Computed values

Task: estimate the SevenNet-l3i5 (machine-learned potential) result for MgZnGe2O6 [R3].
Answer: elastic constant C44 47.17 GPa, Poisson's ratio (Hill average) 0.309, longitudinal speed of sound in a polycrystal 6.886 km/s, transverse speed of sound in a polycrystal 3.623 km/s and elastic Debye temperature 555.7 K

Q: What does CHGNet 0.3.0 (machine-learned potential) give for La2FeAlO6 [#123]?
A: The elastic constant C44 is 81.06 GPa, the Poisson's ratio (Hill average) is 0.299, the longitudinal speed of sound in a polycrystal is 6.556 km/s, the transverse speed of sound in a polycrystal is 3.510 km/s and the elastic Debye temperature is 514.5 K.